Computed values

Q: What does PET-MAD-S 1.6 (machine-learned potential) give for Al7Zn in #166 (remark: without LO-TO splitting)?
A: The top zone-centre optical mode is 333 cm^-1.

Task: estimate the GFN1-xTB (tight binding) result for a 2D sheet of ordered W0.5Mo0.5S2 (+1.5% uniaxial strain in its plane, at right angles to a shortest lattice vector) (remark: without LO-TO splitting).
Answer: top zone-centre optical mode 429 cm^-1

Task: estimate the DFT (r2SCAN) result for HIKNa in #99 (remark: without LO-TO splitting).
Answer: top zone-centre optical mode 767 cm^-1

Q: What does MACE-MPA-0 (machine-learned potential) give for Nb3TiO8 in C2/m (remark: without LO-TO splitting)?
A: The top zone-centre optical mode is 546 cm^-1.